DFT results

ωB97M-V//ωB97X-D3(BJ) run on the gas-phase ion-pair formation e⁻ + TiCl4(SMe2) → TiCl4⁻ + Me2S⁺ + e⁻ (remark: not checked against measurements) finished: thermochemical onset at 0 K = 5.96 eV
rev-vdW-DF2 run on SiMe3(OEt) adsorbed on TiN(111), with a full layer of O in the places of the next N, undissociated, 1.08 molecules/nm² (remark: an idealized termination; a bond of the surface opens) finished: shortest O(adsorbate)-Ti(surface) bond length = 2.01 Å
transition-state theory on optB88-vdW//r²SCAN+rVV10 run on amorphous SiO2 with 4.1 OH/nm², reaction [C2H3O2]* + HfCp2Me2 → Me* + [C2H3O2]Hf(C5H5)2Me (HfCp2Me2 = bis(cyclopentadienyl)dimethylhafnium) at a full inhibitor layer of acetic acid (bound by AcOH + OH* → C2H3O2* + H2O; 3.4 per nm²), less one molecule per cell,, surface cell area 1.45 nm², p = 10 Pa (remark: not checked against measurements; from a constrained structure, not a true saddle; one patch of a glass that a learned potential made; the slab has a lower form; the true top may be higher; with estimated vibrations) finished: base-10 logarithm of the unimolecular rate constant from the adsorbed state in s⁻¹ at 250 °C = -5.4
r²SCAN+rVV10 run on HfO2(-111) (monoclinic, hydroxylated, 2.3 terminal OH nm⁻² + 2.3 bridging OH nm⁻²), C atom (bonded to 4 C) of intact adsorbed tBuCOOH, surface concentration Γ = 0.76 nm⁻² (remark: at best metastable, as a reacted form is lower) finished: d_min(C–C) = 1.52 Å, length of the longest carbon–carbon bond = 1.54 Å, height h above the top non-H atom of the adsorbate-free slab = 2.6 Å
rev-vdW-DF2//r²SCAN+rVV10 run on diamond (100) surface, initially bare with (2×1) symmetric dimers, with 11.9 × 10¹⁴ F atoms/cm² adsorbed, reaction F(g) → F(surface), 1.01 nm² surface cell (remark: r2SCAN+rVV10 missed its lab check on metals; r2SCAN+rVV10's magnetism here may be an artefact) finished: mean reaction energy between zero coverage and this coverage = -4.82 eV
DFT-r2SCAN run on low-density amorphous structure of InGaZnO4 at 4.75 grams per cubic centimetre, O atom (bonded to 1 In and 2 Zn; 2.90 Å from the defect) at an O vacancy holding two H (charge 0; as two H on metals; the missing O was bonded to 1 In, 1 Ga and 1 Zn; nearest metals Ga at 2.0 Å, Zn at 2.2 Å, In at 2.2 Å, Ga at 3.0 Å and Zn at 3.7 Å) (remark: not checked against measurements; a learned potential made the glass; with the core hole its sign may differ) finished: O 1s binding energy shift without final-state effects, relative to the O average in the defect-free film = -0.58 eV, initial-state oxygen 1s core-electron binding energy minus that of the same atom without the defect = 0.04 eV
r²SCAN+rVV10 run on adsorbate-free Ru (0001) facet, surface Ru atom (bonded to 9 Ru, and to O of the adsorbate; 0.1 Å above the adsorbate-free surface's top heavy atom) beside the adsorbed product of the step MoOCl4 → MoOCl3* + Cl*, surface concentration Γ = 0.99 nm⁻² (remark: the product may have lower forms) finished: d_min(Ru–Ru) = 2.60 Å, length of the longest ruthenium–ruthenium bond = 2.84 Å, substrate–adsorbate bond distance d(Ru–O) = 2.06 Å
transition-state theory on rev-vdW-DF2//r²SCAN+rVV10 (no better than guessing on published processes) run on clean Cu(111) vs. hydroxylated m-ZrO2(-111) with 4.5 bridging OH/nm², initial uptake of HfCl4 after the inhibitor acetylacetone (enol) (100 Pa; a layer with a one-molecule gap in each cell wherever it stays), partial pressure of the precursor: 10 Pa (remark: this method missed its lab check on sticking probabilities; first steps on ideal surfaces, not a film's selectivity; the limits are for a further step that takes 1 s or no time; this approach missed its lab check on selectivity; uptake on Cu(111) may be too high; uptake on ZrO2 may be too high) finished: lower bound on log10 of the ratio of uptake rates, Cu(111) to ZrO2, at 150 °C = -8.8, lower bound on log10 of the ratio of uptake rates, Cu(111) to ZrO2, at 250 °C = -10.2, lower bound on log10 of the ratio of uptake rates, Cu(111) to ZrO2, at 350 °C = -11.1, upper bound of log_10(r_Cu(111)/r_ZrO2), r = uptake rate, at 150 °C = 0.0, upper bound of log_10(r_Cu(111)/r_ZrO2), r = uptake rate, at 250 °C = 0.0, upper bound of log_10(r_Cu(111)/r_ZrO2), r = uptake rate, at 350 °C = -0.1
optB88-vdW//rev-vdW-DF2 run on scission of surface-bound CH3C(C)O into surface-bound CH3CO and a carbon adatom on Ir(111) (remark: the same calculation in rev-vdW-DF2 missed its lab check) finished: activation energy (Ea) relative to the adsorbed reactant state = 0.71 eV
DFT-r2SCAN run on substitutional P on the Si site at the coherent C54 TiSi2(001)/O-terminated α-quartz SiO2(0001) interface, substituting for Si 1.5 Å from the interface plane, one solute atom per 0.59 nm², matched at 1:1 surface cells, rotated by 0.1°, SiO2 strained by -2.9% and -3.4%, with a the shortest axis and c the longest (remark: not checked against measurements; an idealized interface, with no sites tried inside the SiO2) finished: bulk-to-segregation-site energy difference for the solute, substitutional in bulk TiSi2 as reference (negative = exothermic segregation) = -0.34 eV
scalar-relativistic r²SCAN run on an isolated pair of neutral F and Au atoms, lowest electronic state found finished: highest occupied orbital eigenvalue εH at 0.6 Å = -6.10 eV, highest occupied orbital eigenvalue εH at 0.7 Å = -5.79 eV, highest occupied orbital eigenvalue εH at 0.8 Å = -5.28 eV, highest occupied orbital eigenvalue εH at 0.9 Å = -4.82 eV, highest occupied orbital eigenvalue εH at 1 Å = -4.67 eV, highest occupied orbital eigenvalue εH at 1.1 Å = -4.92 eV
HSE06 (relaxed in HSE06) run on a-In-Ga-Zn-O (In:Ga:Zn = 3:1:2) containing an H_i defect, mean across sites, EF at CBM, reservoir ½H2 (remark: a learned potential made the glass; not checked against measurements; some of its traps are shallow in r2SCAN, and may ionise in a larger cell) finished: defect formation energy E^f[X^q] for q = -1 = 0.84 eV